Computed values

* TiNbN2 (P4/mmm, no. 123): r²SCAN crystallographic density Dx 6.90 g/cm3, E_hull (compound itself excluded from the hull) 119 meV/atom, cohesion energy 6.69 eV/atom, DOS(EF) 0.44 per eV per atom
* Sr16Ni15FeO48 (Cm, no. 8): r2SCANh (remark: the magnetic order is undecided) largest atomic magnetic moment 1.74 Bohr magnetons, μ0M 0.02 T
* Zr2Ti3Ge4 (P21/c), (102) surface: r²SCAN γ_surf 1.9 J m⁻²
* Th2Si3 (Imm2, no. 44): r²SCAN ΔHf -0.6 eV/atom